When ZrTiMoCo (P4mm, no. 99) is calculated with PET-OMat-S (machine-learned potential), the Hill-averaged shear modulus G_H is 42.38 GPa, the VRH-averaged elastic modulus E is 116.5 GPa, the elastic stiffness c11 is 228.9 GPa, the elastic stiffness c12 is 139.5 GPa, the elastic stiffness c13 is 98.92 GPa and the elastic stiffness c33 is 252.9 GPa.
When ScNi2TaO6 (R3, no. 146) is calculated with CHGNet 0.3.0 (machine-learned potential), the Hill-averaged shear modulus G_H is 52.72 GPa, the VRH-averaged elastic modulus E is 139.9 GPa, the elastic stiffness c11 is 211.0 GPa, the elastic stiffness c12 is 104.9 GPa, the elastic stiffness c13 is 99.82 GPa and the elastic stiffness c33 is 184.1 GPa.